Simulation summary

When Cl on C's site next to interstitial F in 4H-SiC (P63mc) (4H polytype, charge 0, on the C site with 4 Si at 1.88 to 1.90 Å) is calculated with r2SCAN (remark: such values missed their lab check), the initial-state C 1s core-level binding-energy shift relative to the perfect crystal (single atom 2.7 Å from the defect center, lower value of the 2 inequivalent sites at that distance) is -0.13 eV, the initial-state ΔE$_{B}$(C 1s) w.r.t. perfect crystal (one atom at r = 2.7 Å from defect center, higher-valued of 2 site types at this r) is 0.30 eV, the initial-state C 1s core-level binding-energy shift relative to the perfect crystal (single atom 2.8 Å from the defect center, lower value of the 2 inequivalent sites at that distance) is -0.21 eV, the initial-state ΔE$_{B}$(C 1s) w.r.t. perfect crystal (one atom at r = 2.8 Å from defect center, higher-valued of 2 site types at this r) is -0.09 eV, the initial-state C 1s BE shift vs. pristine bulk (one atom, 3.1 Å from defect center) is 0.46 eV and the initial-state C 1s BE shift vs. pristine bulk (one atom, 3.2 Å from defect center) is 0.45 eV.